First-principles data

## NbAg in P4/mmm, No. 123
LAK results
D(E) averaged from about 0.2 eV below to about 0.2 eV above EF: 0.908 states/eV per atom
Fermi-surface average of vF: 5.497 10⁵ m/s

## VSe2, sheet, +2.4% in-plane biaxial strain
HSE results
remark: not the ground state
largest atomic spin magnetic moment: 1.339 μB

## Si2C in P3m1, No. 156, at p = 6 GPa
GGA-PBEsol results
lattice parameter a: 3.011 Å
c lattice constant: 18.49 Å
calculated density: 3.119 g/cm3
average distance from each atom to its closest neighbor: 1.962 Å
minimum first-shell coordination distance d_min of Si: 1.851 Å
d_max from Si to its first coordination shell: 2.496 Å

## Mg5STe4 in R3m
GGA-PBEsol results
calculated minimum direct energy gap: 1.792 eV

## PbAl2HfO6 in R32, No. 155
GGA-PBE results
harmonic mean of the directional hole effective masses: 1.338 mₑ

## Mn2Ni4AuSi in R-3m
SevenNet-l3i5 (machine-learned potential) results
average volume per atom: 12.4 Å3/atom

## MoNiP2 in P-3m1, No. 164, under biaxial strain of -0.8% in the (0001) plane
GGA-PBEsol results
lattice parameter a: 3.283 Å
c lattice constant: 5.570 Å
calculated density: 6.917 g/cm3
average distance from each atom to its closest neighbor: 2.305 Å
minimum first-shell coordination distance d_min of Ni: 2.253 Å
d_max from Ni to its first coordination shell: 2.253 Å

## WMoS2Te2 in P3m1, No. 156
rev-vdW-DF2 results
average volume per atom: 21.5 Å3/atom

## ZrSnTe4, sheet, +2.4% uniaxial strain along a shortest lattice vector
GGA-PBE results
E_vac − EF: 5.18 eV

## monoclinic Ga2O3, under uniaxial strain of +2% in the [010] direction
GFN1-xTB (tight binding) results
elastic strain energy: 2.011 meV per atom
uniaxial stress (+ tensile, − compressive): 2.850 GPa

## LaTaO4 in I-4m2, No. 119, under uniaxial strain of -0.5% in the [110] direction
GGA-PBEsol results
average transverse strain: 0.208 %

## zinc-blende GaN in F-43m, No. 216, under biaxial strain of +3% in the (001) plane
GGA-PBEsol results
elastic strain energy: 15.34 meV per atom
average in-plane stress (σxx + σyy)/2 (tensile > 0): 6.962 GPa